Calculated properties

r2SCAN meta-GGA gives orthorhombic GaTiSi (space group Cmcm) (face: (0 1 0), rich: Ga) a minimum surface energy among (010) terminations at the Ga-rich end of the chemical potential range of 1.13 J m⁻² and a WF of the (010) termination with the lowest surface energy at the Ga-rich chemical potential limit of 3.99 eV.